| Formula | Space group | Case | Functional | Remark | Surface energy γ [J m-2] | experiment |
|---|---|---|---|---|---|---|
| ThS | Fm-3m | (110) surface, 8.0 Å film | r2SCAN meta-GGA | - | 1.4 | - |
| beta-MoSi2 | P6222 | (0001) surface, 8.8 Å film | DFT (PBE) | - | 2.0 | - |
| As$_2$W(1 0 0) surface | C2/m | 8.0 Å film | DFT (PBE) | - | 1.1 | - |
| ordered Na$_{0.75}$Li$_{0.25}$I(10$\bar{1}$0) surface | R$\bar{3}$m | 3.9 Å film | DFT (PBE) | - | 0.2 | - |
| HfN$_3$NbZr(1 1 0) surface | I4mm | 4.5 Å film | r2SCAN meta-GGA | doubtful: it includes the strain energy of another functional's geometry | 1.4 | - |
| CHfTi(11$\bar{2}$0) surface | R3m | 6.3 Å film | vdW-DF-C09 | - | 3.3 | - |
| 6H-SZn(10$\bar{1}$0) surface | - | 4.4 Å film | r2SCAN+D3(BJ)-ATM | doubtful: it includes the strain energy of another functional's geometry | 1.0 | - |
| SiO2 | I41/amd | (100) surface, 7.0 Å film | PET-OMat-S (machine-learned potential) | - | 1.1 | SiO2 (amorphous): mean surface energy 0.259 J/m² (296 K, heat of solution) |
| C$_2$CrTi(11$\bar{2}$0) surface | R$\bar{3}$m | 4.4 Å film | r2SCAN meta-GGA | - | 3.1 | - |
| CoFeNi(1 0 0) surface | I4mm | 6.1 Å film | DFT (PBEsol) | - | 2.8 | - |
| Al$_3$NiPtTi(0 1 0) surface | Amm2 | 3.9 Å film | EAM (force field) | - | 1.5 | - |
| Li2TaNbO6 | R-3 | (11-20) surface, 10.3 Å film | SevenNet-0 (machine-learned potential) | - | 0.9 | - |
| Bi$_2$MgNi$_2$Ti(11$\bar{2}$0) surface | R3m | 4.3 Å film | DFT (PBEsol) | - | 1.1 | - |
| CrMgO$_4$(1 1 0) surface | I4$_1$/amd | 7.0 Å film | AM05 | doubtful: it includes the strain energy of another functional's geometry | 0.6 | - |
| CNNbTa(11$\bar{2}$0) surface | R$\bar{3}$m | 4.7 Å film | r2SCAN meta-GGA | doubtful: it includes the strain energy of another functional's geometry | 3.0 | - |
| Ta2VC3 | Immm | (010) surface, 4.4 Å film | DFT (PBEsol) | - | 1.9 | - |